When the metal atom (of those within 4 Å) whose 1s level changes most at interstitial H (charge +1) in amorphous-phase In₂O₃ is calculated with r²SCAN (remark: such values missed their lab check, which had only other elements; a learned potential made the glass; some sites aren't minima in HSE06; some sites include a lasting rearrangement of the glass), the size of the quadrupole coupling C_Q of ¹¹⁵In (mean over 29 sites where that is In) is 209 MHz, the size of the quadrupole coupling C_Q of ¹¹⁵In (lowest of 29 sites where that is In) is 81 MHz, the size of the quadrupole coupling C_Q of ¹¹⁵In (highest of 29 sites where that is In) is 311 MHz, the scatter (1σ) of the size of the quadrupole coupling C_Q of ¹¹⁵In (over 29 sites where that is In) is 55 MHz, the size of the quadrupole coupling C_Q of ¹¹⁵In (mean over the 13 sites where it's bonded to 5 O) is 224 MHz and the size of the quadrupole coupling C_Q of ¹¹⁵In (mean over the 14 sites where it's bonded to 6 O) is 192 MHz.
When a metal with a share of the trapped electrons at an O vacancy holding one H (charge -1; with two electrons trapped on metals) in In-Ga-Zn oxide (amorphous, 5:1:6 metal atomic ratio) is calculated with LAK on r²SCAN geometries (remark: such values missed their lab check, which had only other elements; a learned potential made the glass; most sites may ionize in a larger cell; some sites aren't minima in HSE06; some sites include a lasting rearrangement of the glass; most sites are probably less stable than at charge +1), the size of the quadrupole coupling C_Q of ¹¹⁵In (mean over the 11 sites where it's bonded to 4 O) is 243 MHz.